Q: What does r²SCAN give for Mg₄Rh₂PdAg (R3̄m, no. 166)?
A: The mean Bader charge (Mg) is 1.58 e, the mean Bader charge (Rh) is -1.77 e, the mean Bader charge (Pd) is -1.59 e and the mean Bader charge (Ag) is -1.18 e.

Q: What does r²SCAN give for MnAs3 (Pnma)?
A: The formation energy is -0.2 eV/atom.

Q: What does r²SCAN+rVV10 give for C₁₀H₁₃ClN₃O₃P (P1̄, no. 2)?
A: The mean Bader charge (C) is 0.35 e, the mean Bader charge (H) is 0.09 e, the mean Bader charge (P) is 3.69 e, the mean Bader charge (O) is -1.43 e, the mean Bader charge (N) is -1.32 e and the mean Bader charge (Cl) is -0.21 e.

Task: estimate the r²SCAN result for ThPSe (P4/nmm, no. 129).
Answer: elastic constant (C11) 156 GPa, elastic constant (C12) 56.1 GPa, elastic constant (C13) 70.1 GPa, elastic constant (C33) 142 GPa, elastic constant (C44) 48.1 GPa and elastic constant (C66) 41.2 GPa

Q: What does r²SCAN+rVV10 give for Na₃CePa₂Se₆ (C2/m, no. 12)?
A: The states at the Fermi level per eV per atom of its element (Ce 5d) is 0.26, the states at the Fermi level per eV per atom of its element (Ce 4f) is 0.69, the states at the Fermi level per eV per atom of its element (Pa 6d) is 0.35, the states at the Fermi level per eV per atom of its element (Pa 5f) is 0.91 and the states at the Fermi level per eV per atom of its element (Se 4p) is 0.026.

Q: What does r²SCAN+rVV10 shifted to the HSE06 gap give for Tl₂Sc₂USe₆ (C2/m, no. 12)?
A: The refractive index at long wavelengths is 2.56, the electronic permittivity is 6.55, the refractive index at 589 nm is 2.76, the birefringence at long wavelengths is 0.054, the birefringence at 589 nm is 0.119 and the onset of direct absorption at 1 per μm is 2.31 eV.

Task: estimate the HSE result for KLiSi₂O₅ (P2₁, no. 4).
Answer: calculated band gap 6.6 eV

Q: What does r²SCAN+U give for CsPu2F7 (Cmmm)?
A: The mean Bader basin volume (Cs) is 38.5 Å³, the mean Bader basin volume (Pu) is 18.4 Å³ and the mean Bader basin volume (F) is 17.4 Å³.

Task: estimate the r²SCAN+rVV10 result for LaMgTe2 (Amm2).
Answer: elastic constant (C44) 22.5 GPa, elastic constant (C55) 26.3 GPa and elastic constant (C66) 46.3 GPa

Task: estimate the r²SCAN result for KSiBO₄ (P31c, no. 159).
Answer: calculated least direct gap 6.09 eV

Q: What does r²SCAN give for Ti₂V₅Mo₂ (C2/m, no. 12)?
A: The net magnetic moment is 0.0 μB/atom.

Task: estimate the r²SCAN result for Pt₁₁In₅ (P2/m, no. 10).
Answer: plasma frequency 2.41 eV, rms Fermi velocity 2.85 ×10⁵ m/s, resistivity times mean free path 26.5 ×10⁻¹⁶ Ω m², lowest plasma frequency 2.26 eV, highest plasma frequency 2.51 eV and resistivity times mean free path along best axis 23.4 ×10⁻¹⁶ Ω m²